Computed values

- tetragonal VCu₆In (space group P4/mmm): DFT-PBEsol (remark: not the ground state) net magnetic moment 0.21 μB per atom